Formula & Space group & System & Method & Remark & Result \\
\hline
orthorhombic Hf$_5$ZrAlAs$_2$ & Amm2, no. 38 & - & PBEsol & - & average DOS within approximately ±0.4 eV of the Fermi level 0.406 states/eV per atom; G$_{Hill}$ 71.37 GPa; Hill Young's modulus E$_H$ 182.1 GPa; highest zone-center phonon frequency of the computed cell 438.8 cm-1; energy relative to the composition-weighted average of Zr$_6$AlAs$_2$ and Hf$_6$AlAs$_2$ in their P$\bar{6}$2m forms 13.62 meV/atom; Poisson's ratio (Voigt–Reuss–Hill average) 0.276 \\
tetragonal PdCrO$_4$ & I4$_1$md, no. 109 & - & PBEsol & - & cell volume per atom 9.9 Å3/atom \\
monoclinic ordered YTa$_{0.5}$Nb$_{0.5}$N$_2$O & C2, no. 5 & - & HSE06 & - & calculated band gap E$_g$ 1.99 eV \\
monoclinic La$_2$Ni$_2$O$_5$ & C2/c, no. 15 & point defect N$_\text{O}$ (4-fold site), 1 out of 20 & r2SCAN & - & total magnetic moment per cell 7.01 Bohr magnetons; largest atomic spin magnetic moment 1.549 Bohr magnetons \\
tetragonal Au$_4$Ag$_4$Sn & I4/mmm, no. 139 & point defect Vac$_\text{Ag}$[0], relative to the pure elements, supercell of 27 atoms & PBEsol & - & formation energy E$_f$ 0.74 eV \\
glaserite-type K$_3$YV$_2$O$_8$ & - & - & HSE06 & - & calculated largest energy gap near the Fermi level 4.938 eV; calculated occupied-unoccupied gap 4.938 eV \\
orthorhombic RuCoAl(0 0 1) slab & Cmcm, no. 63 & 8.5-Å-thick slab & PBEsol & - & calculated band gap E$_g$ 0.00 eV \\
monoclinic RhPt$_2$Cu$_8$ & C2/m, no. 12 & - & PBEsol & - & enthalpy of formation -0.04 eV per atom \\
orthorhombic TaV$_2$Si$_6$ & C222, no. 21 & point defect Va$_\text{V}$[0], relative to the pure elements, supercell of 36 atoms & r2SCAN & - & formation energy E$_f$ 3.48 eV \\
Fe4Pt5 & I4/mmm & - & r2SCAN & - & unit cell dimension a 8.017 Å; lattice constant c 3.980 Å; crystallographic density D$_x$ 15.56 g/cm3; mean nearest-neighbour distance 2.646 Å; minimum distance between any two atoms 2.641 Å \\
orthorhombic TaWMo$_2$(0 1 0) slab & Immm, no. 71 & 4.5-Å-thick slab & PBEsol & - & E$_{surf}$ 3.13 J/m^2 \\
Cr$_8$Ru$_5$ & - & (10$\bar{1}$1)-cut slab, thickness t ≈ 8 Å & PBEsol & - & unit cell dimension a 4.605 Å; lattice parameter b 17.54 Å; mean nearest-neighbour distance 2.319 Å; out-of-plane distance between the outermost atoms 6.954 Å \\
tetragonal V$_5$W$_4$Cr(1 1 0) slab & P4/mmm, no. 123 & 4.3-Å-thick slab & HSE12s & doubtful: it includes the strain energy of another functional's geometry & E$_{surf}$ 3.39 J/m^2 \\
orthorhombic MgZr$_2$N$_3$ & Pnma, no. 62 & point defect Zn$_\text{Mg}$, 1 out of 8 & r2SCAN & - & average DOS within approximately ±0.4 eV of the Fermi level 0.164 states/eV per atom \\
tetragonal BaMg$_2$AgSi(1 0 0) slab & I4mm, no. 107 & 9.1-Å-thick slab & r2SCAN & - & mean nearest-neighbour distance 2.807 Å; height difference between the highest and lowest nuclei in the film 6.839 Å; minimum distance between any two atoms 2.571 Å \\
Nb2CSe2 & R-3m & sheet, 2 layers & rev-vdW-DF2 & - & average DOS within approximately ±0.2 eV of the Fermi level 0.233 states/eV per atom \\
Se & P212121 & neutral Se vacancy (site 2 of 4), 32-atom cell, from the pure elements & r²SCAN-L & doubtful: it includes the strain energy of another functional's geometry & formation energy E$_f$ 0.07 eV \\
MgSn3O4 & C2/m & - & rVV10 & - & bulk modulus K 34 GPa \\
trigonal ZrV$_3$Mo$_2$N$_6$ & P3m1, no. 156 & - & mBEEF & doubtful: it includes the strain energy of another functional's geometry & enthalpy of formation -0.85 eV per atom \\
monoclinic HgC$_4$N$_2$H$_4$Br$_2$(1 0 0) slab & C2/m, no. 12 & 6.0-Å-thick slab & PBEsol & - & valence band maximum below the vacuum level 5.75 eV \\
orthorhombic Ir$_5$Rh$_3$ & Cmmm, no. 65 & point defect Pt$_\text{Rh}$ (next to 10 Ir and 2 Rh), 1 out of 12 & rev-vdW-DF2 & doubtful: it includes the strain energy of another functional's geometry & energy of substitution 0.28 eV \\
tetragonal CaRhGa$_3$(1 0 0) slab & I4mm, no. 107 & 10.5-Å-thick slab & PET-OMat-S (machine-learned potential) & - & E$_{surf}$ 0.82 J/m^2 \\
monoclinic Sr$_2$AuCu(1 0 0) slab & P2$_1$/m, no. 11 & 11.5-Å-thick slab & SOGGA & - & workfunction 2.92 eV \\
monoclinic GeSSe & P2$_1$/c, no. 14 & 2D slab, 2-layer & rev-vdW-DF2 & - & cleaving energy 0.27 J/m^2 \\